Calculated properties

NbNiSn in P63/mmc / r²SCAN / lattice constant a: 4.403 Å / lattice constant c: 5.824 Å / density: 9.181 g/cm³ / mean distance to the nearest neighbour: 2.665 Å
ordered Mg0.75Zn0.25O in Cmmm / G0W0+BSE / refractive index at 589 nm with excitons: 1.843
TaNbCuAl3 in R3m, +2% uniaxial strain along [1-100], other dimensions held / PBEsol / energy relative to the unstrained cell: 5.696 meV/atom / uniaxial stress, positive in tension: 6.032 GPa
Al1 As2 B3 P2 in Cmm2, at the lattice parameters of AlB3P2Sb2 / HSE06 (remark: without LO-TO splitting) / highest zone-center phonon: 618 cm-1
C2 Mo4 Si1 Zn1 in P-6m2 / optB88-vdW (remark: doubtful: it includes the strain energy of another functional's geometry) / formation energy: -0.1 eV/atom
Cu1 Mg1 Nb1 Ni1 in F-43m / SevenNet-l3i5 (machine-learned potential) / longitudinal speed of sound in a polycrystal: 5.217 km/s / transverse speed of sound in a polycrystal: 2.483 km/s / elastic Debye temperature: 341.6 K
3R-tantalum diselenide in R3m, [1-100]–[11-20] shear strain: +4.5% / HSE06+D3(BJ) / lowest optical phonon at the zone centre (negative if imaginary): 149.8 cm⁻¹
Ba3 Nb2 O9 Sr1 in P-3m1, (0001)-plane biaxial strain: -1.2% / r²SCAN / energy relative to the unstrained cell: 2.876 meV/atom / mean in-plane stress, positive in tension: -2.453 GPa
Ge1 Mn3 Nb2 in R-3m / BLYP / computed band gap: 0.0 eV
Ag1 Ba2 Br6 Na1 in R3 / r2SCAN+D3(BJ)-ATM / mean electronic relative permittivity: 3.126 / long-wavelength refractive index (mean over directions): 1.768 / birefringence (extraordinary less ordinary index): -0.022
Co4 Ge4 Hf1 Zr1 in Cmmm / r²SCAN / mean distance from Hf to its 16 nearest neighbours: 3.032 Å
As3 I4 P1 Te4 in P3m1, +0.8% axial strain in the [1-100] direction / ωB97X / computed band gap: 4.8 eV
Ba1 N2 Ti1 in I-42d / PBEsol / volume: 17 Å³/atom
Ba4SeTe3 in Cmmm, -0.8% biaxial strain in the (001) plane / PBEsol (remark: without LO-TO splitting) / highest zone-center phonon: 124 cm-1
Al1 Ba1 Li2 S4 in I222 / PBEsol / lowest optical phonon at the zone centre (negative if imaginary): 87.35 cm⁻¹
Mo1 O6 Ta1 V2 in R3, under an applied pressure of 5 GPa / TASK (remark: doubtful) / largest spin moment on one atom: 2.472 μB